Computed values

Compound, Space group, Method, Remark, Mixing energy relative to YTaO4 and LuTaO4 in the P2/c structure [meV atom⁻¹]
YLuTa2O8, P2, DFT-LDA, doubtful: it includes the strain energy of another functional's geometry, -0.521